formula  system  method  remark  initial-state O 1s core-level binding energy shift relative to the O average in the defect-free film [eV]  initial-state ΔBE(O 1s) vs. the same atom without the defect [eV]
low-density a-InGaZnO4 (ρ = 5.53 g/cm³)  O atom (bonded to 1 In, 1 Ga and 2 Zn; 2.99 Å from the defect) at interstitial H (charge -1; as a hydroxyl; nearest metals Zn at 2.5 Å, Zn at 2.5 Å, Zn at 2.7 Å, Zn at 3.2 Å and Zn at 3.6 Å)  DFT-r2SCAN  not checked against measurements; a learned potential made the glass; it may ionize in a larger cell; metals trap two of the electrons, and in HSE06 such forms are almost never as stable as charge +1; includes a lasting rearrangement of the glass; without the cell's charged background, about 0.2 eV higher per unit of positive charge; with the core hole its sign may differ  0.40  0.00